| Formula | Space group | Case | Method | Density of states within about 0.2 eV of the Fermi energy [states/eV per atom] | Highest spin moment of any atom [μ_B] | Maximum magnitude of the site-projected orbital moment [μ_B] |
|---|---|---|---|---|---|---|
| CoNi2 | No. 71 | (001)-oriented surface, 3.7 Å film | PBEsol+SOC | 1.400 | 1.682 | 0.089 |